Calculated properties

* Zr$_2$TiN$_4$ [P4$_1$22, #91]: r2SCAN meta-GGA magnetic moment 0.00 μ_B/atom
* Mn$_3$Pd [R$\bar{3}$m, #166]: r2SCAN meta-GGA volume per atom 14.7 Å³/atom
* Cd$_4$NiO$_5$ [C2/m, #12]: r2SCAN+U B$_0$ 155 GPa
* Re$_6$MnB$_3$ [P6$_3$mc, #186]: DFT (PBEsol) E$_f$ -0.28 eV atom⁻¹
* CrWO$_4$ [Cmmm, #65]: r2SCAN+U B$_0$ 245 GPa
* FeMoO3 (iron molybdenum oxide) [P-1]: r2SCAN+U G 49 GPa, Young modulus 134 GPa
* KMgCoFe$_3$O$_8$ [P3, #143]: HSE06 hybrid DFT mass density 3.90 g/cm^3
* SrMn$_2$P$_2$ [P$\bar{3}$m1, #164]: r2SCAN+rVV10 formation energy ΔE$_{cp}$ relative to the most competing phases 24 meV atom⁻¹
* ZnSn$_2$Sb$_2$(100) surface [C2/m, #12]: r2SCAN+rVV10 surface energy 0.59 J/m2
* AgCu2AsS4 [Pmn21], (010) surface: r2SCAN+rVV10 VBM depth below vacuum 5.42 eV
* V$_5$Ru$_3$B$_{12}$ [P$\bar{6}$m2, #187]: r2SCAN meta-GGA B$_0$ 292 GPa
* Cu$_2$NOF$_5$ [Cc, #9]: r2SCAN+rVV10 mass density 3.76 g/cm^3, formation energy ΔE$_{cp}$ relative to the most competing phases 32 meV atom⁻¹, E$_{coh}$ 3.63 eV atom⁻¹
* Pd$_4$In$_3$Ge [Im$\bar{3}$m, #229]: r2SCAN meta-GGA B$_0$ 128 GPa
* ZnGaPS [R3m, #160]: AFQMC on cohesion (against r2SCAN) ΔE$_{coh}$ (AFQMC − DFT) 0.07 eV atom⁻¹
* K$_2$MnTe$_2$ [Ibam, #72]: r2SCAN+rVV10 E$_f$ -1.07 eV atom⁻¹
* Co$_5$Pd$_3$ [P4/nmm, #129]: r2SCAN meta-GGA largest site-resolved magnetic moment 2.26 Bohr magnetons, spontaneous magnetization 1.25 T, absolute DOS spin polarization at E$_F$ 71 %, lowest energy among non-FM spin configurations, referenced to FM 5 meV per magnetic atom